First-principles data

Q: What does HSE06 on r2SCAN geometries give for an In atom (bonded to 6 O; 3.31 Å from the defect) at interstitial H (charge +1; as a hydroxyl; nearest metals Zn at 2.3 Å, Ga at 2.4 Å, In at 2.6 Å, Ga at 3.0 Å and In at 3.0 Å) in amorphous In-Ga-Zn-O (In:Ga:Zn = 3:2:1) (remark: such values missed their lab check, which had only other elements; a learned potential made the glass)?
A: The quadrupole coupling C_Q of ¹¹⁵In is 236 MHz.

Q: What does r2SCAN with semicore states give for an In atom (bonded to 6 O at 2.15 to 2.49 Å) in amorphous In2O3 (defect-free, quenched sample 6) (remark: such values missed their lab check, which had only other elements; a learned potential made the glass)?
A: The quadrupole coupling C_Q of ¹¹⁵In is 185 MHz.

Q: What does LAK on r2SCAN geometries give for an In atom (bonded to 5 O and 1 H; to 6 O without the defect; 2.16 Å from the defect) at an O vacancy holding two H (charge 0; as two H on metals; the missing O was bonded to 4 In; nearest metals In at 2.1 Å, In at 2.3 Å, In at 2.4 Å, In at 2.8 Å and Zn at 3.7 Å) in a-InZnO (In:Zn = 2:1) (remark: such values missed their lab check, which had only other elements; a learned potential made the glass; the sign means little, as η is near 1)?
A: The quadrupole coupling C_Q of ¹¹⁵In is -269 MHz.

Task: estimate the r2SCAN with semicore states result for an In atom (bonded to 5 O at 2.07 to 2.20 Å) in a-InZnO (In:Zn = 5:1) (defect-free, melt-quenched sample 4) (remark: such values missed their lab check, which had only other elements; a learned potential made the glass).
Answer: quadrupole coupling C_Q of ¹¹⁵In -138 MHz

Q: What does HSE06 on r2SCAN geometries give for an In atom (bonded to 5 O; to 6 O without the defect; 2.39 Å from the defect) at an O vacancy (charge 0; the missing O was bonded to 2 In and 1 Ga; nearest metals In at 1.7 Å, Ga at 1.9 Å, In at 2.4 Å, In at 3.4 Å and In at 3.4 Å) in a-InGaO (In:Ga = 2:1) (remark: such values missed their lab check, which had only other elements; a learned potential made the glass; it may ionize in a larger cell; the sign means little, as η is near 1)?
A: The quadrupole coupling C_Q of ¹¹⁵In is -279 MHz.

Q: What does LAK on r2SCAN geometries give for an In atom (bonded to 5 O; to 6 O without the defect; 2.00 Å from the defect) at an O vacancy (charge +2; the missing O was bonded to 4 In; nearest metals In at 2.0 Å, In at 2.6 Å, In at 2.6 Å, In at 2.7 Å and In at 3.6 Å) in amorphous In-Ga-Zn-O (In:Ga:Zn = 4:1:1) (remark: such values missed their lab check, which had only other elements; a learned potential made the glass; includes a lasting rearrangement of the glass)?
A: The quadrupole coupling C_Q of ¹¹⁵In is -240 MHz.

Task: estimate the LAK on r2SCAN geometries result for an In atom (bonded to 5 O at 2.10 to 2.24 Å) in amorphous In-Ga-Zn oxide (In:Ga:Zn = 10:1:1) (defect-free, quenched sample 7) (remark: such values missed their lab check, which had only other elements; a learned potential made the glass; the sign means little, as η is near 1).
Answer: quadrupole coupling C_Q of ¹¹⁵In 185 MHz

Q: What does HSE06 on r2SCAN geometries give for an In atom (bonded to 5 O; 3.36 Å from the defect) at interstitial H (charge -1; as a hydroxyl; nearest metals Ga at 2.4 Å, Ga at 2.4 Å, In at 3.0 Å, In at 3.0 Å and Zn at 3.3 Å) in amorphous In-Ga-Zn-O (In:Ga:Zn = 3:1:1) (remark: such values missed their lab check, which had only other elements; a learned potential made the glass; metals trap two of the electrons, and in HSE06 such forms are almost never as stable as charge +1; includes a lasting rearrangement of the glass)?
A: The quadrupole coupling C_Q of ¹¹⁵In is 130 MHz.

Task: estimate the HSE06 on r2SCAN geometries result for an In atom (bonded to 5 O; 2.99 Å from the defect) at an O vacancy with two H 3.5 and 4.1 Å away (charge 0; as two H on metals; the missing O was bonded to 1 In and 2 Ga; the metals nearest to the vacant site are Ga at 2.0 Å, In at 2.0 Å, Ga at 2.3 Å, In at 3.0 Å and In at 3.5 Å) in a-InGaO (In:Ga = 1:2) (remark: such values missed their lab check, which had only other elements; a learned potential made the glass).
Answer: quadrupole coupling C_Q of ¹¹⁵In 291 MHz